Calculated properties

1. polar Pca2₁ ZrO₂ with cation-site fractions of 3.12% Y and 3.12% V, stress-free, one Zr₃₀YVO₆₄ SQS, homogeneous ferroelectric reversal, oxygen shifting across the cation planes via the Pbcm phase: r²SCAN+rVV10 mean anion–cation relative displacement 0.745 Å, effective charge of an anion over its travel -2.03 e
2. Si₂H₆* → SiH₃SiH₂* + H* on Cl-precovered, Si-terminated NbSi₂(101̄2) (9.1 Cl/nm²), 1.53 nm² of surface per periodic cell: harmonic transition-state theory on r²SCAN+rVV10//rev-vdW-DF2 (remark: the same calculation in rev-vdW-DF2 missed its lab check on clean surfaces' barriers; the surface itself rearranges; the layer rearranges into a lower form than its reference; an adsorbed state may be short-lived; it may split as it lands; the layer has a lower arrangement that the search missed; counts from the reactant's rearranged layer; the top may be too high, as its layer is in a higher form than the reactant's; the search may have missed a lower arrangement of the layer; may include a further rebuilding of the surface; the barrier may be far too high, as the top wasn't joined to the reactant; getting through the layer probably has a higher barrier; no saddle, as the path falls straight to the products) lg(k_fwd/s⁻¹) at 200 °C -0.2, lg(k_fwd/s⁻¹) at 300 °C 1.6, lg(k_fwd/s⁻¹) at 400 °C 2.9